Calculated properties

We ran HSE06-D3(BJ)//r2SCAN+rVV10 on the etch step (*O)2SiF2 + HF(g) + HF(g) → (*O)SiF3 + *OH + HF(g) (HF breaking the Si-O back bond, with a second HF as the proton's relay; once the site has reacted with 1 HF) on amorphous SiO2 surface with 1.4 free OH/nm² (at the Si that starts bonded to F at 1.58, F at 1.58, O at 1.59 and O at 1.60 Å, whose 1.60 Å bond breaks, 1.45 nm² cell) (remark: not checked against measurements; a lower adsorbed state, with the proton already passed, may exist; one patch of a glass that a learned potential made; one site of one small amorphous model; the surface is metastable, as it has a lower form) and found that its ΔE_ads of the co-adsorbed reactant pair (negative if favorable) is -0.84 eV.